First-principles data

Crystal; System; Theory; Remark; Fermi level above the amorphous InGaZnO4 VBM at which charge states +3 and +1 have equal formation energy [eV]
oxygen-vacancy–hydrogen complex near the interface of an amorphous Al2O3 film on amorphous InGaZnO4; at a depth of 2.4 Å in amorphous InGaZnO4 from interface 1; r2SCAN; "one site in one model; one charge is only metastable; the glass itself may hold the carrier; the passivant doesn't stay bonded at the defect; a nearby site is lower; a lower state of another sort isn't counted; includes a wider rearrangement of the stack; the same calculation in HSE06 missed its lab check"; 1.73